DFT results

With transition-state theory on r2SCAN+rVV10, we obtain for the reaction acetone → C3H6O* (in which the surface's O-Si bond parts) on a-SiO2 (4.1 OH/nm²) (10 Pa gas pressure, 1.45 nm² cell) (remark: this method missed its lab check on sticking probabilities; one patch of a glass that a learned potential made; the slab has a lower form; with estimated vibrations) an Arrhenius activation energy referenced to the adsorbed state at 250 °C of 1.98 eV, a log10 A (s⁻¹), reaction from the adsorbed state, 250 °C of 11.3, a log10 of the surface reaction rate constant relative to the adsorbed state, k in s⁻¹, T = 250 °C of -7.8, a log10 kr (reverse reaction, kr in s⁻¹) at 250 °C of -7.2 and a log10 γ (γ = reaction probability per collision) at 250 °C of -15.1. Calculations on the reaction HfCl4 → HfCl3* + Cl* at a full inhibitor layer of iodoethane (bound by EtI → C2H4* + I* + ½ H2; 2.5 per nm²), less one molecule per cell, on bare ruthenium(0001) (10 Pa gas pressure, 1.57 nm² cell) with transition-state theory on optB88-vdW//r2SCAN+rVV10 (remark: not checked against measurements; from a constrained structure, not a true saddle; with estimated vibrations) yield an Arrhenius activation energy referenced to the adsorbed state at 250 °C of 0.50 eV, a log10 of the surface reaction rate constant relative to the adsorbed state, k in s⁻¹, T = 250 °C of 8.3, a log10 kr (reverse reaction, kr in s⁻¹) at 250 °C of 9.3 and a log10 of the one-way (forward) rate per site in s⁻¹ at 250 °C, with no reverse reaction of 4.1.